Computed values

Compound & Space group & Case & Functional & Result \\
\hline
Pd$_{6}$Ge$_{2}$As & P-62m & (10-10) slab, 11.9 Å thick layer & hybrid DFT (HSE06) & density of states within about 0.2 eV of the Fermi level 0.210 states/eV per atom \\
WCr$_{3}$ & - & (110) slab, approximately 8 Å thick & hybrid DFT (HSE06) & density of states within about 0.2 eV of the Fermi level 0.644 states/eV per atom \\
V$_{5}$Cr & Cmmm & (1 0 0) slab, 4.1 Å thick layer & DFT (r2SCAN) & density of states within about 0.2 eV of the Fermi level 1.483 states/eV per atom \\
VO$_{2}$ & - & (110) slab, approximately 13 Å thick & DFT (r2SCAN) & density of states within about 0.2 eV of the Fermi level 0.267 states/eV per atom; spin polarisation near the Fermi level 100 %; largest spin moment on one atom 1.086 μB \\